1. indium gallium zinc oxide (ZnInGaO4) in R3m, #160, Be-on-Zn substitution (Be_{Zn}), ordered cell, neutral defect density 1e20 cm⁻³: PBEsol (partly with r2SCAN force constants) + T-matrix and Boltzmann transport (remark: the same calculation in r2SCAN missed its lab check; the real, disordered material conducts heat much less well) lattice thermal conductivity at 300 K (along c) 15.6 W/(m K)
2. 4H-silicon carbide in P63mc, #186, La-on-C substitution (La_{C}), 4H host, La at a hexagonal C site (off-site relaxed), charge +2, 1 unpaired electron, without free-carrier scattering, 1e20 defects per cm³, averaged over all directions: HSE06 (partly with r2SCAN force constants) + T-matrix and Boltzmann transport (remark: the same calculation in r2SCAN missed its lab check on dopants that give free carriers; leaves out scattering by the defect's spin or reorientation; from a small supercell, whose images affect the defect strongly) lattice thermal conductivity at 300 K (with only the defect's mass change) 154 W/(m K)